Simulation summary

| Crystal | Case | Method | Remark | Result |
|---|---|---|---|---|
| adsorbed HI on amorphous SiO$_{2}$ at an OH coverage of 4.1 groups per nm² | intact molecule, surface coverage 0.69 nm^-2 | r2SCAN+rVV10 | one small patch, and a learned potential made the glass; the surface is metastable, as it has a lower form | shortest I-H···O hydrogen bond length, from adsorbate H to acceptor O 1.90 Å; largest change in I–H bond distance upon adsorption 0.025 Å |
| amorphous Si$_{3}$N$_{4}$ with 4.3 NH$_{2}$ and 4.3 NH per nm², with adsorbed HF | intact molecule, surface coverage 0.86 nm^-2 | r2SCAN+rVV10 | one small patch, and a learned potential made the glass; the surface is metastable, as it has a lower form | shortest F-H···N hydrogen bond length, from adsorbate H to acceptor N 1.52 Å; largest change in F–H bond distance upon adsorption 0.091 Å |
| MeSH adsorbed on 4H-SiC(0001), with one OH on each top Si atom | coverage 1.02 per nm², intact | r2SCAN+rVV10 | an idealized termination | shortest O-H···S hydrogen bond length, from surface H to acceptor S 2.36 Å; largest change in S–C bond distance upon adsorption 0.002 Å; largest change in C–H bond distance upon adsorption 0.001 Å; largest change in S–H bond distance upon adsorption 0.000 Å |
| SiMe2Cl2 adsorbed on hydroxylated α-Al2O3(0001), with 15.3 bridging OH per nm² | intact molecule, surface coverage 0.73 nm^-2 | r2SCAN+rVV10 | - | shortest O-H···Cl hydrogen bond length, from surface H to acceptor Cl 2.42 Å; largest change in Si–Cl bond distance upon adsorption 0.023 Å |
| HCHO adsorbed on Si(100)-(2×1), with one OH and one H on each dimer, and every OH on the same side of the row | coverage 0.85 per nm², intact | r2SCAN+rVV10 | at best metastable, as a reacted form is lower in r2SCAN+rVV10 | shortest O-H···O hydrogen bond length, from surface H to acceptor O 1.70 Å; largest change in C–O bond distance upon adsorption 0.010 Å; largest change in C–H bond distance upon adsorption -0.008 Å |
| BuPO3H2 adsorbed on TiN(111), with a full layer of NH in the places of the next N | intact molecule, surface coverage 0.68 nm^-2 | r2SCAN+rVV10 | an idealized termination | shortest O-H···N hydrogen bond length, from adsorbate H to acceptor N 2.01 Å; largest change in O–H bond distance upon adsorption 0.024 Å; largest change in P–O bond distance upon adsorption 0.012 Å |
| MeOH adsorbed on hydroxylated rutile SnO2(110), with 4.7 terminal OH and 4.7 bridging OH per nm² | coverage 0.78 per nm², intact | r2SCAN+rVV10 | - | shortest O-H···O hydrogen bond length, from surface H to acceptor O 1.65 Å; largest change in O–H bond distance upon adsorption 0.022 Å; largest change in C–O bond distance upon adsorption 0.003 Å; largest change in C–H bond distance upon adsorption -0.002 Å |
| SiMe3(NHSiMe3) adsorbed on amorphous InGaZnO4 with 6.9 OH per nm² | intact molecule, surface coverage 0.86 nm^-2 | r2SCAN+rVV10 | one small patch, and a learned potential made the glass; the surface is metastable, as it has a lower form | shortest O-H···N hydrogen bond length, from surface H to acceptor N 1.76 Å; largest change in Si–N bond distance upon adsorption 0.024 Å; largest change in N–H bond distance upon adsorption 0.020 Å |
| SiMe3(NMe2) adsorbed on GaN(0001), with OH on three in four of the top Ga atoms and H2O on the rest | intact molecule, surface coverage 0.95 nm^-2 | r2SCAN+rVV10 | the slab has an unscreened polarization field; the surface is metastable, as it has a lower form; at best metastable, as a reacted form is lower in r2SCAN+rVV10 | shortest O-H···N hydrogen bond length, from surface H to acceptor N 1.93 Å; largest change in Si–N bond distance upon adsorption 0.028 Å; largest change in Si–C bond distance upon adsorption -0.014 Å; largest change in C–N bond distance upon adsorption 0.014 Å |